Computed values

Pb2ScNbO6 (Amm2), +1.5% [100] uniaxial strain / DFT-PBEsol (remark: doubtful) / mean electron effective mass 0.95 m_e
SnS2, 2D sheet, biaxial strain ε∥ = +2% / DFT-PBE / mean electron effective mass 0.41 m_e
SnO (Pmn21), -1% [001] uniaxial strain / PBE+D3(BJ) / mean electron effective mass 0.31 m_e
YScInN3 (C2/m) / WC / mean electron effective mass 0.39 m_e